Calculated properties

With rev-vdW-DF2//r2SCAN+rVV10, we obtain for the reaction C2H2(g) → C2H2* (addition to dangling bonds; one C atom bonds to each site) at the two atoms of one dimer (bare Ge and bare Ge) on clean Ge(001)-2×1 (2.56 nm² cell) (remark: not checked against measurements) a ΔE_ads before reaction (negative if bound) of -0.41 eV and a ΔE_rxn from the separated reactants to the product of -1.64 eV.